Calculations on a defect of charge +2 consisting of holes self-trapped as a peroxide in a loosely packed amorphous InGaZnO₄ network of density 5.53 g/cm³ (on atoms within a few Å of an O site at the top of the valence band, originally bonded to Ga at 2.00 Å, Zn at 2.06 Å, In at 2.08 Å, In at 2.16 Å, Fermi level at the conduction band minimum, against the perfect film) with r2SCAN (remark: a learned potential made the glass; not checked against measurements, and a related check on crystals missed; one site in one model; includes a lasting rearrangement of the glass; the holes would rather be in the valence band) yield an E_f (q = +2) of 3.35 eV. Calculations on CH3N adsorbed on Al-terminated θ-CuAl2(001) with RPBE//rev-vdW-DF2 (remark: the same calculation in rev-vdW-DF2 missed its lab check) yield a formation energy relative to CH₄(g), NH₃(g) and H₂(g) of 0.27 eV. Calculations on surface-bound SiBrI₂ on silicon-terminated tetragonal WSi₂(112) with rev-vdW-DF2 (remark: this method missed its lab check) yield a formation energy referenced to gas-phase HBr, SiH₄, HI and H₂ of -3.65 eV. Calculations on the CH₂NH₂ adsorbate on a Ni/Si-terminated NiSi(010) slab (bulk axes b < a < c) with optB88-vdW//rev-vdW-DF2 (remark: the same calculation in rev-vdW-DF2 missed its lab check) yield a formation energy relative to CH₄(g), NH₃(g) and H₂(g) of -0.31 eV.